DFT results

r2SCAN+rVV10 predicts that (0001)-oriented wurtzite AlN between shorted (111)-oriented platinum electrodes (8 cation planes thick, fcc Pt strained to fit the film, single domain, with 1/3 F added for each outermost cation at its top interface, polarized toward the top interface, at the interface that the polarization points toward) (remark: not checked against measurements; an electrode reconstructed; the film reconstructed here) has a 2D density of N(film)···Pt(electrode) close contacts of 4.0 per nm², a smallest interatomic separation between film-side N and electrode-side Pt of 2.06 angstrom, an avg. contact length, film N to electrode Pt of 2.06 angstrom, a 2D density of Al(film)···Pt(electrode) close contacts of 16.0 per nm², a smallest interatomic separation between film-side Al and electrode-side Pt of 2.49 angstrom and an avg. contact length, film Al to electrode Pt of 2.66 angstrom.